First-principles data

DFT-LDA gives InWCa2O6 (Fm-3m, no. 225) (in the Ba2WInO6 lattice) (remark: doubtful: the average over energy may be far from the value at the Fermi level itself, and can even change the other way) a density of states within about 0.2 eV of the Fermi energy of 0.732 states/eV per atom.